Calculated properties

Crystal	Symmetry	Functional	Mean Bader basin volume (Sr) [Å³]	Mean Bader basin volume (Ru) [Å³]	Mean Bader basin volume (O) [Å³]
triclinic Ru2Sr3O9	#2	DFT-r2SCAN	16.7	9.6	13.9